DD-PBE0 on HSE06 geometries predicts that As on Si's site next to a vacancy of Si in 4H-SiC (P63mc) (4H polytype, charge -1, spin 1, on the quasi-cubic site of Si and the quasi-cubic site of Si, about C1 symmetry, nucleus: C with 3 Si at 1.83 to 1.85 Å, 3.4 Å from the atom with the most spin) has an isotropic HFCC for ¹³C of 56.9 MHz, a dipolar ¹³C hyperfine coupling constant T (A∥ = a_iso + 2T) of 27.2 MHz and a spin-up minus spin-down electron count in the atom's Voronoi cell of 0.625 electrons.

optB88-vdW//rev-vdW-DF2 predicts that the H-elimination step cyclo[CH(O)CHCHCHCH]* → cyclo[CCHCH(O)CHCH]* + H* on an Ir(211) slab (remark: the same calculation in rev-vdW-DF2 missed its lab check) has a transition-state energy relative to the adsorbed reactant of 1.06 eV.

DFT-LDA predicts that polar Pca2₁ Hf₀.₅Zr₀.₅O₂ containing La on 6.25% of cation sites together with compensating O-site vacancies on 1.56% of O sites (Hf₁₅Zr₁₅La₂O₆₃ SQS (one configuration), (001) film strained biaxially by +3%, collective polarization reversal, anions crossing the cation planes, Pbcm-mediated) (remark: the same calculation in r2SCAN+rVV10 missed its lab check; real films switch at far lower fields) has an E_c,int from the path's maximum slope, forward direction of 15.2 MV/cm and an intrinsic coercive field from max. dE/dP along the path, backward switching of 14.6 MV/cm.

HSE06 ΔSCF gives a Si atom (bonded to 4 O at 1.61 to 1.65 Å; 2.8 Å from the defect's centre; 2.1 Å into the amorphous SiO2 from the interface at the C face (000-1) of 4H-SiC) at interstitial O (charge 0; 0.5 Å into the 4H-SiC from the interface at the C face (000-1) of 4H-SiC) in a stack of SiO₂/4H-SiC structure (polar faces) after nitridation (remark: atoms' shifts narrowly missed their lab check; one small model of the interface; a lower structure may be missing; the frozen core made Si's shifts 12% too large in test molecules; includes this model's interface dipole) a ΔE_B(Si 2p) relative to the mean E_B inside the 4H-SiC without the defect of 2.30 eV.